Simulation summary

compound; symmetry; system; method; remark; ΔE_f [eV]
zinc blende indium arsenide; -; neutral As interstitial, supercell size: 32 atoms, chemical potential limit: As-rich; DFT (r2SCAN); doubtful: it includes the strain energy of another functional's geometry; 2.54
PdTeSe; P3m1, no. 156; neutral Te vacancy, 27-atom host supercell, chemical potentials taken from the elemental phases; PET-MAD-S 1.6 (machine-learned potential); -; 1.43
ZrWN2 (zirconium tungsten nitride); P-6m2, no. 187; neutral W vacancy, 32-atom host supercell, chemical potentials taken from the elemental phases; DFT (PBEsol); -; -1.03
platinum diselenide; -; neutral Se vacancy in a sheet, supercell size: 36 atoms, chemical potential limit: Se-rich; DFT (PBE); -; 1.84
SnGe (tin germanide); P-3m1, no. 164; neutral Sn vacancy (next to 4 Ge), supercell size: 32 atoms, chemical potential limit: Ge-rich; DFT (PBEsol); -; 2.42
GeSi2; C2/m, no. 12; neutral interstitial H atom, supercell size: 36 atoms, chemical potential limit: Si-rich; MACE-MPA-0 (machine-learned potential); -; 0.99
LaRu2Si2 (lanthanum ruthenium silicide); I4/mmm, no. 139; neutral antisite Si on the Ru sublattice, 25-atom host supercell, chemical potentials taken from the elemental phases; DFT-LDA; doubtful: it includes the strain energy of another functional's geometry; 1.79
gray antimony (Sb); -; neutral interstitial H atom, 32-atom host supercell, chemical potentials taken from the elemental phases; PET-OMAD-S (machine-learned potential); -; 0.83